| Formula | Method | Electron barrier from the first layer into the second [eV] | Computed first layer's gap [eV] | Computed second layer's gap [eV] |
|---|---|---|---|---|
| β-Al0.5In0.5GaO3/β-Al0.75Ga1.25O3 on β-Ga2O3(010) | a dielectric-dependent hybrid+SOC | 0.878 | 4.69 | 5.78 |